ordered Cd$_{0.375}$Zn$_{0.625}$S in Pm, monoclinic / Stillinger-Weber (force field) / elastic Debye temperature 340.3 K
ordered Al$_{0.75}$Ga$_{0.25}$P in Pm, monoclinic / r2SCAN / elastic Debye temperature 520.7 K
SnSi$_2$Ge$_3$ in I$\bar{4}$m2, tetragonal / PBEsol / elastic Debye temperature 363.3 K
VY$_2$PO$_8$ in I$\bar{4}$m2, tetragonal / SevenNet-l3i5 (machine-learned potential) / elastic Debye temperature 487.6 K
HfSnGeSiO$_8$ in Pmmm, orthorhombic / SevenNet-l3i5 (machine-learned potential) / elastic Debye temperature 582.1 K
ordered Hf$_{0.5}$Zr$_{0.5}$Ge$_{0.5}$Si$_{0.5}$O$_4$ in I$\bar{4}$, tetragonal / MACE-MPA-0 (machine-learned potential) / elastic Debye temperature 563.8 K
CuAu-ordered In$_{0.5}$Ga$_{0.5}$P in P$\bar{4}$m2, tetragonal / PBE / elastic Debye temperature 346.5 K
VZr$_3$N$_4$ in Cmmm, orthorhombic / MACE-MPA-0 (machine-learned potential) / elastic Debye temperature 593.4 K